Formula & Symmetry & Case & Functional & Remark & Result & measured \\
\hline
V$_{12}$SnAs$_3$ & Fm$\bar{3}$ & - & DFT (PBEsol) & - & average volume per atom 13 Å³/atom & - \\
gallium(II) sulfide & Pnnm & - & DFT (PBEsol) & doubtful & Poisson's ratio from the Hill-averaged bulk and shear moduli 0.182; longitudinal sound velocity v$_l$ (polycrystalline) 3.809 km s⁻¹; transverse wave speed c$_T$ in a polycrystalline solid 2.376 km s⁻¹; Debye temperature from elastic constants 286.9 K & GaS (hexagonal, P63/mmc): Debye temperature 215 K \\
Li$_8$Cu & I4/mmm & +2% biaxial strain in the (100) plane, other dimensions held & BEEF-vdW & - & average DOS within approximately ±0.2 eV of the Fermi level 0.472 states/eV per atom & - \\
Sc$_4$FeZn & P4/mmm & - & HSE06 hybrid DFT & - & computed VBM–CBM gap 0.0 eV & - \\
corundum-type Mg$_4$Ta$_2$O$_9$ & - & +0.75% biaxial strain in the (0001) plane & MACE-MPA-0 (machine-learned potential) & - & strain energy per atom 1.260 meV atom⁻¹; mean in-plane normal stress in the tension-positive convention 2.383 GPa & - \\
NaLi5S6 & R32 & - & vdW-DF & - & electron effective mass m* 0.33 m0 & - \\
MnCoSi & I4mm & - & PBEsol+SOC & - & average DOS within approximately ±0.2 eV of the Fermi level 0.632 states/eV per atom; largest local spin magnetic moment μ$_{spin}$ 1.834 Bohr magnetons; largest orbital moment magnitude on any atom 0.017 Bohr magnetons & MnCoSi (TiNiSi type, Pnma): ordered moment 3 μB (for Mn, approximate) \\
Pb$_2$SrCaSe$_4$ & P2/m & - & DFT-LDA & doubtful: it includes the strain energy of another functional's geometry & E$_{form}$ -1.3 eV/atom & - \\
Nb$_4$Co$_3$PtSi$_8$ & I$\bar{4}$2m & - & N12 & doubtful: it includes the strain energy of another functional's geometry & E$_{form}$ -0.8 eV/atom & - \\
K$_2$CdSiTe$_4$ & Fmm2 & +2.25% biaxial strain in the (010) plane, other dimensions held & DFT (PBEsol) & - & hole eff. mass (directional harmonic avg.) 0.598 m0; strain energy per atom 4.729 meV atom⁻¹; mean in-plane normal stress in the tension-positive convention 1.002 GPa & - \\
Pb3Zn2S2Te3 & Imm2 & on the lattice of Cd3Zn2S2Te3 & HSE06 hybrid DFT & - & computed VBM–CBM gap 0.4 eV & - \\
ordered InP$_{0.5}$As$_{0.5}$ & Pm & - & DFT-LDA & doubtful: it includes the strain energy of another functional's geometry & E$_{form}$ -0.2 eV/atom & - \\